Computed values

r²SCAN+rVV10 run on amorphous GeS2, one CO molecule, at one cell's bottleneck, centred 2.46 Å from the nearest atom of the undisturbed glass, closest contact O to S 3.00 Å (remark: not checked against measurements; a learned potential made the glass) finished: barrier to permeation (highest point of the easiest path through the glass, relative to the free gas) = 0.36 eV, barrier to diffusion (highest point of the easiest path through the glass, relative to the lowest site) = 0.51 eV, zero-point correction to the barrier to permeation = 0.03 eV
PBE0-D3(BJ) on r²SCAN+rVV10 geometries run on a-As₂Se₃, one CO molecule, at one supercell's bottleneck, with a closest C–As contact of 2.77 Å and its centre 2.24 Å from the nearest atom of the empty host (remark: not checked against measurements; a learned potential made the glass; one of the path's saddles is unconfirmed, so the barrier may be too low; a lower path may be missing) finished: barrier to permeation (highest point of the easiest path through the glass, relative to the free gas) = 0.74 eV, barrier to diffusion (highest point of the easiest path through the glass, relative to the lowest site) = 0.96 eV